Simulation summary

With r²SCAN+D4, we obtain for HTeOF5 in P21 a magnetic moment of 0.00 μB per atom. Calculations on Mo$_5$CoB$_4$ in P4/m, #83 with GGA-PBE yield a V/N of 10.9 Å3/atom.